Simulation summary

Formula, Symmetry, Theory, Result
monoclinic Cs3ScU2Se6, No. 12, r²SCAN+rVV10, states at the Fermi level 0.073 per eV per atom
SrAgGaGe2, I-4m2, r2SCAN, volume 22 Å³/atom
tetragonal MoCr5Si2, No. 115, r2SCAN, states at the Fermi level per eV per atom of its element (Mo 4d) 0.47; states at the Fermi level per eV per atom of its element (Cr 3d) 0.73; states at the Fermi level per eV per atom of its element (Si 3p) 0.11
monoclinic Ca3SmSb3, No. 9, r²SCAN+rVV10, mean Bader charge (Ca) 1.38 e; mean Bader charge (Sm) 1.55 e; mean Bader charge (Sb) -1.90 e